r2SCAN+SOC gives the (100) surface of Ti₂NbZn (space group #139) (3.9-Å-thick slab) a density of electronic states g(E) within roughly 0.2 eV on either side of the Fermi level of 1.189 states/eV per atom.
hybrid DFT (HSE06) predicts that a neutral Nb interstitial in monoclinic FeNbO4 (space group P2/c) (24-atom cell) (remark: doubtful) has a calculated largest Eg near the Fermi energy of 1.263 eV, a calculated energy gap between occupied and unoccupied states of 1.263 eV and a highest spin magnetic moment among all atomic sites of 3.715 μB. When undoped FeNbO4 (monoclinic, P2/c) is measured, the optical gap is 2.04 eV (powder, diffuse reflectance).
DFT (PBEsol) predicts that W substituting for Ti (W_Ti) (site 3 of 3) in Ti₅CrN₆ (space group #12) (1/15 substitution) (remark: not the ground state) has an a-axis length of 5.129 angstrom, a cell length b of 8.884 angstrom, a lattice parameter c of 5.134 angstrom, a mean dopant-site bond length (CN = 6) of 2.127 angstrom and a volume change per atom of 0.419 %.
MACE-MPA-0 (machine-learned potential) predicts that Ca₂Co₂GeN (space group #71) has a V/N of 16.9 A^3/atom.
DFT (r2SCAN) gives the (001) surface of Mg₅In₆Ga (space group #71) (13.5-Å-thick slab) (remark: doubtful) a density of electronic states g(E) within roughly 0.2 eV on either side of the Fermi level of 0.408 states/eV per atom.
r2SCAN+SOC predicts that the (110) surface of YZr₂Ga (space group #63) (12.5-Å-thick slab) has a density of electronic states g(E) within roughly 0.2 eV on either side of the Fermi level of 1.019 states/eV per atom.
DFT (LDA) gives CsAlTe₂ (space group #140) a calculated minimum vertical band gap of 2.089 eV.
hybrid DFT (HSE06) predicts that the (110) surface of Cs₃Au₂Br (space group #123) (11.9-Å-thick slab) has an ionization energy of 4.10 eV.
DFT (PBEsol) gives the (010) surface of Ga₃Al₂N₂P₃ (space group #8) (5.3-Å-thick slab) a surface formation energy of 1.05 J/m^2.
hybrid DFT (HSE06) predicts that Mg₂La₈In (space group #12) has a density of electronic states g(E) within roughly 0.4 eV on either side of the Fermi level of 0.885 states/eV per atom.
DFT (LDA) gives the (110) surface of Ti₃GaC (space group #12) (11.8-Å-thick slab) (remark: doubtful: it includes the strain energy of another functional's geometry) a surface formation energy of 2.76 J/m^2.
GW (G₀W₀@r2SCAN) predicts that C substituting for S (C_S) (site 3 of 3) in wurtzite-stannite Cu₂HgSiS₄ (doped with 12.5% carbon) has a calculated largest Eg near the Fermi energy of 0.863 eV and a calculated energy gap between occupied and unoccupied states of 0.863 eV.
DFT (r2SCAN) predicts that Mo substituting for Ga (Mo_Ga) in GaN (1/18 substitution) has an a-axis length of 3.206 angstrom, a lattice parameter c of 5.203 angstrom, a mean dopant-site bond length (CN = 4) of 2.022 angstrom and a volume change per atom of 1.806 %.
DFT (LDA) gives Ga₂PAs (space group #2) a density of electronic states g(E) within roughly 0.4 eV on either side of the Fermi level of 0.389 states/eV per atom.
DFT (PBEsol) gives a neutral vacancy on the Y sublattice (V_Y) in LaYPS (space group #160) (52 atoms/cell) a density of electronic states g(E) within roughly 0.4 eV on either side of the Fermi level of 0.299 states/eV per atom.
hybrid DFT (HSE06) predicts that neutral Ge on the vanadium site (Ge_V) (site 2 of 3) in V₇Ge (space group #139) (germanium-rich, 32 atoms/cell) (remark: doubtful: it includes the strain energy of another functional's geometry) has a ΔEf of -2.13 eV.
HSEsol gives Mn substituting for Pt in NiAs-type PtSn (space group P63/mmc) (25% Mn) a density of electronic states g(E) within roughly 0.4 eV on either side of the Fermi level of 0.339 states/eV per atom, a spin polarisation near the Fermi level of -0.33 %, a total spin magnetic moment of the cell of 3.894 μB and a highest spin magnetic moment among all atomic sites of 4.203 μB.
DFT (PBEsol) predicts that BaSrCa₂Te₈ (space group #89) has a V/N of 32.6 A^3/atom.
r2SCAN+rVV10+SOC gives Y₂Ir₃Si₅ (space group #15) a density of electronic states g(E) within roughly 0.4 eV on either side of the Fermi level of 0.332 states/eV per atom.
DFT (PBEsol) gives Fe₃Pt₄Ni₄ (space group #71) an E_form of -0.14 eV atom⁻¹.
DFT (LDA) gives a neutral F interstitial in Rb2LiAlH6 (space group P-3m1) (60-atom cell, from the pure elements) (remark: doubtful: it includes the strain energy of another functional's geometry) a ΔEf of -3.50 eV.
DFT (r2SCAN) predicts that Ti₄CoSn (space group #124) has a V/N of 17.1 A^3/atom.
vdW-DF2 predicts that As substituting for Ge (As_Ge) in Y₃Al₄Ge₂ (space group #157) (1/6 substitution) has a density of electronic states g(E) within roughly 0.4 eV on either side of the Fermi level of 0.443 states/eV per atom.
DFT (r2SCAN) predicts that Se substituting for C in V2AlC MAX phase (space group P63/mmc) (1 in 8) has a density of electronic states g(E) within roughly 0.4 eV on either side of the Fermi level of 0.621 states/eV per atom.
DFT (PBEsol) gives La substituting for Np in NpH2 (space group Fm-3m) (1 in 8) (remark: not the ground state) a density of electronic states g(E) within roughly 0.4 eV on either side of the Fermi level of 1.352 states/eV per atom, a spin polarisation near the Fermi level of 75.21 %, a total spin magnetic moment of the cell of 27.51 μB and a highest spin magnetic moment among all atomic sites of 3.015 μB.
HSE12s gives the (100) surface of Ni7Zn3 (space group C2/m) (12.4 Å film) (remark: doubtful: the run may have ended in a false, metastable or unconverged electronic or spin state) a WF of 3.78 eV.
DFT (PBEsol) predicts that Ca₂MgNi₄Sb₃ (space group #115) has a density of electronic states g(E) within roughly 0.4 eV on either side of the Fermi level of 0.547 states/eV per atom.
MACE-MPA-0 (machine-learned potential) predicts that Zr₃Co₂Cu (space group #123) has a V/N of 16.7 A^3/atom.
hybrid DFT (HSE06) gives the (101̄0) surface of ScAuIn (space group #194) (8.3-Å-thick slab) a density of electronic states g(E) within roughly 0.2 eV on either side of the Fermi level of 0.469 states/eV per atom.
DFT (PBEsol) gives Ni substituting for Ga (Ni_Ga) in D019 Fe₃Ga (1/6 substitution) an a-axis length of 5.054 angstrom, a lattice parameter c of 4.070 angstrom, a mean dopant-site bond length (CN = 12) of 2.507 angstrom and a volume change per atom of -2.486 %.
DFT (PBEsol) predicts that FeCo₃Pd₃ (space group #44) has a bulk modulus K of 210 GPa.
N12-SX gives the (010) surface of Ga3Al2P2Sb3 (space group Cm) (8.3 Å film) a calculated minimum vertical band gap of 1.598 eV.